According to r²SCAN, Mn at the coincidence interface of Cu(111) with cubic (3C) SiC(111) terminated by Si (most stable site, one solute atom per 0.72 nm², matched at 13:9 surface cells, rotated by 13.9°, SiC strained by -1.4% and -1.4%) (remark: an idealized interface, with no sites tried inside the SiC) has a d_min(Mn-Cu) at the Mn solute of 2.51 Å, a d_min(Mn-Si) at the Mn solute of 2.63 Å, a d_min(Mn-C) at the Mn solute of 2.64 Å, a q_Bader of the Mn solute of 0.72 e, a Hirshfeld magnetic moment on the Mn solute atom of 3.76 Bohr magnetons and an atomic volume of the Mn solute (Voronoi) of 12.7 Å^3. According to r²SCAN, Mn solute atom at the [1-10]-axis Σ11 symmetric tilt CSL boundary on the (332) plane of fcc Cu (most stable site, one solute atom per 1.20 nm²) has a d_min(Mn-Cu) at the Mn solute of 2.54 Å, a q_Bader of the Mn solute of 0.75 e, a Hirshfeld magnetic moment on the Mn solute atom of 4.07 Bohr magnetons and an atomic volume of the Mn solute (Voronoi) of 13.5 Å^3.